Simulation summary

[r²SCAN-D4//ωB97X-D3(BJ)] gaseous MoMe(CO), name: carbonyl(methyl)molybdenum (remark: not checked against measurements): IE_v = 7.85 eV, IP_ad = 6.95 eV